Computed values

formula	symmetry	system	method	remark	result
OsW₃C₄	P6̄m2	-	DFT-r2SCAN	-	magnetic moment 0.00 μB per atom
SnCr₃La	P4/nmm	-	DFT-r2SCAN	-	formation energy -0.20 eV per atom
ZrPt₂Se₄	I4₁/a	-	r2SCAN+rVV10	-	formation energy -0.82 eV per atom
Ti₂CdTe₄	Fd3̄m	-	DFT-r2SCAN	-	magnetic moment 0.29 μB per atom
Nb₃Hf₅	C2/m	-	DFT-r2SCAN	-	theoretical band gap 0.00 eV
Fe₄GeO₈	R3m	-	DFT-HSE06	-	theoretical least direct gap 2.52 eV
MgCuOF₂	Pnnm	-	DFT-r2SCAN	the magnetic order is undecided	magnetic moment 0.00 μB per atom
GeSiS	P4/mmm	-	r2SCAN+rVV10	-	density 2.81 g/cm³; energy above competing phases 128 meV/atom; cohesive energy 4.23 eV/atom
NiFeNbAs	P2₁	-	r2SCAN+rVV10	-	magnetic moment 0.00 μB per atom
TaMn₂Ba₄SbO₁₁F	I4₁md	-	DFT-r2SCAN	-	density 6.99 g/cm³; energy above competing phases 16 meV/atom; cohesive energy 5.68 eV/atom
Ag₄K₂S₃	C2/m	-	r2SCAN+rVV10	-	formation energy -0.60 eV per atom
VCr3Al2	P4mm	-	DFT-r2SCAN	-	density 5.29 g/cm³; energy above competing phases 20 meV/atom; cohesive energy 3.89 eV/atom; states at Fermi level 0.46 per eV per atom
L12 Ni₃Ge	-	double counting: fixed, bands: pbesol, kelvin: 600	PBEsol+DMFT at 600 K with a fixed double counting	-	magnetic ions' share of the states at the poorer edge of the gap by DMFT, taken as 0 if there is no gap or a wide band sets it 0.00 %
Co₃Ta	P6₃/mmc	double counting: fixed, bands: r2scan, kelvin: 600	r2SCAN+DMFT at 600 K with a fixed double counting, paramagnetic	-	paramagnet's gap by DMFT 0.0 eV; mass enhancement by DMFT 1.40; electronic heat capacity coefficient γ by DMFT, per formula unit 8.7 mJ/(mol K²); lasting local moment by DMFT 0.20 μB; largest instantaneous local moment along one axis by DMFT 1.41 μB
MoSc₂N	P2₁/m	-	DFT-r2SCAN	-	theoretical band gap 0.00 eV
Ta₂Ag₂Se₅	P2₁/m	-	r2SCAN+rVV10	-	density 8.05 g/cm³; energy above competing phases 19 meV/atom; cohesive energy 4.71 eV/atom
NbBiSe₄	P3	-	r2SCAN+rVV10	the magnetic order is undecided	magnetic moment 0.14 μB per atom
Cu₅Na₄O₁₀	C2/m	-	DFT-r2SCAN	-	volume 12.0 Å³ per atom
Ti₄Cr₂Al₂Sr₇Si₂O₁₇	I4/mmm	-	DFT-r2SCAN	the magnetic order is undecided	magnetic moment 0.18 μB per atom
Sc4Co3NiIn2	Amm2	-	DFT-r2SCAN	the magnetic order is undecided	largest atomic moment 1.45 μB; magnetisation 0.00 T; size of the spin polarisation at Fermi level 0.00 %; lead of parallel spins over the best other order -3 meV per magnetic atom
Ta₂ON₂	Imm2	-	DFT-r2SCAN	-	density 11.83 g/cm³; energy above competing phases 65 meV/atom; cohesive energy 7.45 eV/atom; states at Fermi level 0.06 per eV per atom
In₂YN₃	P3̄m1	-	r2SCAN+rVV10	-	density 7.58 g/cm³; energy above competing phases 91 meV/atom; cohesive energy 4.69 eV/atom
gadolinium tantalate	P2/c	-	DFT-HSE06	-	theoretical band gap 5.67 eV
NiCrGd₂Si₄	Pmmn	(103) surface	DFT-r2SCAN	-	surface energy 1.47 J/m²